Simulation summary

formula  space group  case  method  remark  result
lithium zinc germanide Li2ZnGe  P63/mmc, hexagonal  r2SCAN-optimized geometry  LAK  -  mean Fermi velocity vF 7.37 ×10⁵ m/s
a-SiO2 functionalized with OH at 4.1 groups/nm²  -  C atom (in C7H6O; bonded to 3 C) of reacted benzaldehyde (inserted into a surface Si-O bond), adsorption density 0.69 nm⁻²  r2SCAN+rVV10  one small patch, and a learned potential made the glass; the surface is metastable, as it has a lower form; other products may be lower  minimum C–C bond length 1.39 Å; C-C bond length (max) 1.50 Å; z coordinate relative to the highest non-hydrogen atom of the slab without adsorbate 0.2 Å
non-crystalline In-Zn oxide of metal composition In:Zn = 1:2  -  O atom (of those within 4 Å) whose 1s level changes most at an O vacancy (charge 0)  HSE06 on r2SCAN geometries  such values missed their lab check; a learned potential made the glass; some sites may ionize in a larger cell; some sites aren't minima in HSE06; some sites include a lasting rearrangement of the glass  ¹⁷O C_Q magnitude (mean of 8 sites) 3.85 MHz; 8-site minimum of the magnitude of C_Q = eQV_zz/h for O-17 1.62 MHz; largest absolute ¹⁷O quadrupole coupling constant C_Q among 8 sites 5.87 MHz; variability (1 SD) in the magnitude of the ¹⁷O QCC (C_Q) across 8 sites 1.64 MHz
lithium palladium hydride Li2PdH2  I4/mmm, tetragonal  r2SCAN-optimized geometry  HSE06  -  mean Fermi velocity vF 8.68 ×10⁵ m/s
low-density a-InGaZnO4 model with ρ = 5.24 g·cm⁻³  -  Ga atom (bonded to 5 O; 2.85 Å from the defect) at an O vacancy holding two H (charge +2; as one H on metal and a hydroxyl; the missing O was bonded to 2 Ga and 2 Zn; nearest metals Ga at 1.8 Å, Ga at 1.9 Å, Zn at 2.6 Å, Zn at 3.4 Å and Zn at 3.6 Å)  HSE06 on r2SCAN geometries  such values missed their lab check; a learned potential made the glass; includes a lasting rearrangement of the glass; the sign means little, as η is near 1  quadrupole interaction constant C_Q of the ⁷¹Ga nucleus 22.0 MHz
hydrogen interstitial (H_i) in amorphous Ga-Zn oxide with Ga:Zn = 1:1  -  mean across sites  DD-PBE0  a learned potential made the glass; not checked against measurements  lowest one-hop O–O proton transfer barrier, q = +1 0.77 eV
gas-phase EI fragmentation pathway TaF3Cl2 + e⁻ → TaF3Cl + Cl⁺ + 2e⁻  -  -  B2GP-PLYP-D3(BJ)//ωB97X-D3(BJ)  not checked against measurements  Eth (thermochemical, 0 K) 17.11 eV
the reaction Mo((CH3)3CN)(NH)* → Mo((CH3)3CN)* + NH* on Mo/N-terminated β-Mo2N(001)  -  -  r2SCAN+rVV10//rev-vdW-DF2  this method puts whole depositions too far uphill; the program warned about an electronic state  reaction energy E_rxn, non-interacting separate adsorbates 1.09 eV